crystal  space group  system  theory  remark  result
HfO2  Pca21  N on O's site next to N on O's site, charge -1, spin 1/2, on the O site with 3 Hf at a mean 2.10 Å and the O site with 4 Hf at a mean 2.18 Å, about C1 symmetry, nucleus: O with 4 Hf at 2.12 to 2.26 Å, 2.8 Å from the atom with the most spin  r²SCAN on HSE06 geometries  this charge is never the stable one; the electron may be partly the host's own  quadrupole coupling eQVzz/h of ¹⁷O -1.20 MHz; net spin on the atom (in its Voronoi cell) 0.026 electrons
sapphire (Al$_2$O$_3$)  -  N incorporated on the O sublattice paired with a Cu interstitial defect (N$_\text{O}$–Cu$_\text{i}$), charge +3, spin 3/2, about C1 symmetry, nucleus: O with 4 Al at 1.90 to 2.13 Å and 1 Cu at 1.92 Å, 2.74 Å from the atom with the most spin, mean of 2 alike  HSE  the sign means little, as η is near 1  quadrupole coupling eQVzz/h of ¹⁷O -3.05 MHz; field-gradient asymmetry η 0.93
monoclinic ZrO$_2$  -  Bi incorporated on the Zr sublattice (Bi$_\text{Zr}$), charge 0, spin 1/2, about C1 symmetry, nucleus: O with 2 Zr at 2.07 to 2.09 Å and 1 Bi at 2.20 Å, 2.2 Å from the atom with the most spin  r²SCAN on HSE06 geometries  this charge is never the stable one  quadrupole coupling eQVzz/h of ¹⁷O -2.23 MHz; net spin on the atom (in its Voronoi cell) 0.077 electrons
hexagonal La$_2$O$_3$  P-3m1  vanadium incorporated on the La sublattice, charge 0, spin 1, about C3v symmetry, nucleus: O with 5 La at 2.43 to 2.80 Å, 3.46 Å from the atom with the most spin, mean of 3 alike  r²SCAN on HSE06 geometries  -  quadrupole coupling eQVzz/h of ¹⁷O 1.05 MHz; net spin on the atom (in its Voronoi cell) 0.003 electrons
ordered Hf$_{0.5}$Zr$_{0.5}$O$_2$  Pc  Pt incorporated on the Hf sublattice (Pt$_\text{Hf}$), polar orthorhombic phase, Hf and Zr in alternate (001) planes, charge -1, spin 1/2, about C1 symmetry, nucleus: O with 2 Zr at 1.99 to 2.09 Å and 1 Pt at 2.20 Å, 2.2 Å from the atom with the most spin  r²SCAN on HSE06 geometries  -  quadrupole coupling eQVzz/h of ¹⁷O -4.09 MHz; net spin on the atom (in its Voronoi cell) 0.200 electrons
MgO  Fm-3m  Ga incorporated on the Mg sublattice paired with Ga incorporated on the Mg sublattice (Ga$_\text{Mg}$–Ga$_\text{Mg}$), charge -1, spin 1/2, about C2h symmetry, nucleus: O with 5 Mg at 2.07 to 2.14 Å and 1 Ga at 2.16 Å, 2.16 Å from the atom with the most spin, mean of 2 alike  r²SCAN on HSE06 geometries  this charge is never the stable one  quadrupole coupling eQVzz/h of ¹⁷O -1.30 MHz; net spin on the atom (in its Voronoi cell) 0.038 electrons
HfSiO$_4$  I4$_1$/amd  La incorporated on the Hf sublattice (La$_\text{Hf}$), charge 0, spin 1/2, about C1 symmetry, nucleus: O with 1 Si at 1.64 Å and 2 Hf at 2.12 to 2.27 Å, 2.7 Å from the atom with the most spin  r²SCAN on HSE06 geometries  the defect's images may have set the spin's place  quadrupole coupling eQVzz/h of ¹⁷O 3.12 MHz; net spin on the atom (in its Voronoi cell) 0.013 electrons
rutile GeO$_2$  -  Ga incorporated on the Ge sublattice paired with Si incorporated on the Ge sublattice (Ga$_\text{Ge}$–Si$_\text{Ge}$), charge +1, spin 1, about Cs symmetry, nucleus: O with 3 Ge at 1.89 to 1.90 Å, 2.64 Å from the atom with the most spin, mean of 2 alike  r²SCAN on HSE06 geometries  -  quadrupole coupling eQVzz/h of ¹⁷O 7.11 MHz; net spin on the atom (in its Voronoi cell) 0.044 electrons
quartz (SiO$_2$)  P3$_2$21  S incorporated on the O sublattice paired with Zr incorporated on the Si sublattice (S$_\text{O}$–Zr$_\text{Si}$), charge -1, spin 1/2, about C1 symmetry, nucleus: O with 2 Si at 1.61 to 1.62 Å, 3.49 Å from the atom with the most spin  r²SCAN on HSE06 geometries  -  quadrupole coupling eQVzz/h of ¹⁷O -5.26 MHz; net spin on the atom (in its Voronoi cell) 0.026 electrons
beta-Ga$_2$O$_3$  -  Fe incorporated on the Ga sublattice paired with S incorporated on the O sublattice (Fe$_\text{Ga}$–S$_\text{O}$), charge +2, spin 5/2, on the O site with 3 Ga at a mean 1.91 Å and the Ga site with 6 O at a mean 2.00 Å, about C1 symmetry, nucleus: O with 3 Ga at 1.88 to 2.11 Å and 1 Fe at 1.95 Å, 1.95 Å from the atom with the most spin  r²SCAN on HSE06 geometries  -  quadrupole coupling eQVzz/h of ¹⁷O -2.35 MHz; net spin on the atom (in its Voronoi cell) 0.154 electrons
rutile TiO2  P42/mnm  Ni on Ti's site, charge +1, spin 1/2, about C1 symmetry, nucleus: O with 1 Ni at 1.88 Å and 2 Ti at 1.90 to 2.10 Å, 2.6 Å from the atom with the most spin  r²SCAN on HSE06 geometries  this charge is never the stable one; the ground state is unsure  quadrupole coupling eQVzz/h of ¹⁷O -7.07 MHz; net spin on the atom (in its Voronoi cell) 0.026 electrons
InGaZnO$_4$  P2/m  Rh incorporated on the Ga sublattice (Rh$_\text{Ga}$), Ga and Zn ordered in rows, charge 0, spin 1, about Cs symmetry, nucleus: O with 1 Rh at 2.01 Å and 3 In at 2.21 to 2.24 Å, 2.01 Å from the atom with the most spin  r²SCAN on HSE06 geometries  -  quadrupole coupling eQVzz/h of ¹⁷O -3.26 MHz; net spin on the atom (in its Voronoi cell) 0.009 electrons